GGA-PBE gives HfO2 (P42/nmc) (+3% biaxial strain in the (001) plane, other dimensions held) a computed VBM–CBM gap of 4.2 eV. As measured, unstrained HfO2 (monoclinic, P21/c) has a band gap of 5.8 eV.